We ran PBE0-D3(BJ)/SMD//B3LYP-D4 with 12 explicit outer waters on the reaction of [SiO(OH)3]⁻ with C6H6O2 in water to give [Si(C6H4O2)(OH)3]⁻ and H2O (ligand, in any protonation state: catecholate) (remark: not checked against measurements, and ωB97M-V/SMD's mean absolute error on binding constants is 1.8 log units) and found that its decadic logarithm of K_eq at 25 °C is -0.1.
When the Tc + Sn system (two neutral atoms in free space) (spin treatment: unrestricted, state: lowest found) is calculated with scalar-relativistic MP2 (remark: less sure, as one determinant describes the pair poorly; unlike r2SCAN's), the N_α − N_β at R = 2 Å is 1.
When a freestanding 4.04 nm (100) film of iridium (Ir) in Fm-3m (number of atomic layers N = 21) is calculated with RPBE on rescaled r2SCAN geometries (remark: not checked against measurements), the excess energy with respect to bulk at 0 K is 0.118 eV per atom and the surface excess energy based on nominal area at 0 K is 2.62 J/m².
We ran DFT-r2SCAN on the 10 non-hydroxyl O atoms (those within 4 Å of the defect) at interstitial H (charge -1; as a hydroxyl; nearest metals In at 2.4 Å, Zn at 2.5 Å, In at 2.6 Å, Zn at 2.6 Å and Ga at 3.5 Å) in amorphous mixed oxide of indium, gallium and zinc in the atomic proportions 1:1:4 (remark: not checked against measurements; a learned potential made the glass; it may ionize in a larger cell; metals trap two of the electrons, and in HSE06 such forms are almost never as stable as charge +1; without the cell's charged background, about 0.2 eV higher per unit of positive charge) and found that its mean initial-state ΔE_B(O 1s) relative to the same atoms with no defect is -0.17 eV.
We ran rev-vdW-DF2 on solid In(dmap)2Cl (hypothetical molecular crystal isostructural with its gallium counterpart, space group P-1, 2 formula units per primitive cell) and found that its mean In–Cl bond distance is 2.410 Å, its mean In–O bond distance is 2.080 Å, its mean In–N bond distance is 2.330 Å, its shortest intermolecular oxygen–hydrogen contact distance is 2.23 Å, its shortest intermolecular chlorine–hydrogen contact distance is 2.78 Å and its shortest intermolecular carbon–hydrogen contact distance is 2.86 Å.
We ran harmonic transition-state theory on RPBE//rev-vdW-DF2 on the reaction SiFCH3* → CH3* + SiF* on Si-terminated PtSi(011) (axes b < a < c) and found that its log10 of the rate constant of the forward reaction in s⁻¹ at 200 °C is -1.3, its log10 of the rate constant of the forward reaction in s⁻¹ at 300 °C is 1.1, its log10 of the rate constant of the forward reaction in s⁻¹ at 400 °C is 2.8 and its common logarithm of the rate constant of the back reaction in s⁻¹ per site, at 300 °C and unit coverages is -1.3.
We ran r2SCAN+rVV10 on the reaction C4H9S* → C4H8 + S* + H* at a full inhibitor layer of butanethiol (bound by BuSH + OH* → C4H9S* + H2O; 3.3 per nm²) on amorphous HfO2 with 6.7 OH per nm² (1.19 nm² cell) (remark: this method missed its lab check on layers' densities and losses; one patch of a glass that a learned potential made) and found that its activation energy barrier is 2.10 eV, its reaction energy to the adsorbed products is 1.08 eV, its reaction energy after desorption of the gaseous product is 1.79 eV and its product desorption energy is 0.71 eV.
When the second transition state in the aqueous cleavage of the Ge-Ge bond of GeH(GeH3)(SiH3)-GeH3 (a cluster model of SiGe) by water (3 further explicit waters, in pure water, direct path with no adduct; at this point: Ge-O breaks and H transfer) is calculated with B3LYP-D4/C-PCM, the length of the Ge–Ge bond to the leaving group is 4.048 Å and the modulus of the imaginary frequency ω_i is 1050 1/cm.
We ran LAK on r2SCAN geometries on an In atom (bonded to 5 O and 1 H; to 6 O without the defect; 1.97 Å from the defect) at an O vacancy holding one H (charge +1; as H on metal; the missing O was bonded to 2 In and 1 Ga; nearest metals Ga at 1.7 Å, In at 2.2 Å, In at 2.3 Å, Zn at 2.7 Å and Zn at 3.5 Å) in amorphous mixed oxide of indium, gallium and zinc in the atomic proportions 4:2:3 (remark: such values missed their lab check, which had only other elements; a learned potential made the glass) and found that its ¹¹⁵In NMR quadrupolar coupling parameter C_Q is 155 MHz.
We ran LDA on r2SCAN geometries on the (111) coherent twin boundary in boron arsenide (BAs) in F-43m (rotational twin, out-of-plane strain of −3%, with the work done against the resulting stress, held constant, included) (remark: not checked against measurements) and found that its planar fault energy is 25.1 mJ/m².
We ran r2SCAN+rVV10 on the reaction B-C + HF → B-F + H-C of one molecule with one B-C bond in amorphous SiBCN (hydrogen content 8 at.%, cell composition Si28B24N54C8H10) (at one 1.57 Å bond picked as typical, with the attacked B bonded to 2 N and 1 C, and the leaving C to 2 B and 2 Si at angles of 108°, 113° and 114° to the bond, before the molecule comes) (remark: the glass is a bond-switching model) and found that its net Bader charge of the boron atom under attack is 2.14 e and its leaving C Bader charge is -2.72 e.
We ran HSE06 on r2SCAN geometries on an O atom (bonded to 1 In, 1 Ga and 2 Zn; 2.76 Å from the defect) at an O vacancy (charge +2; the missing O was bonded to 2 In and 2 Zn; nearest metals Zn at 1.8 Å, In at 2.3 Å, Zn at 2.9 Å, In at 2.9 Å and Zn at 3.2 Å) in amorphous mixed oxide of indium, gallium and zinc in the atomic proportions 2:1:2 (remark: such values missed their lab check; a learned potential made the glass) and found that its C_Q (e²qQ/h) of ¹⁷O is -2.56 MHz.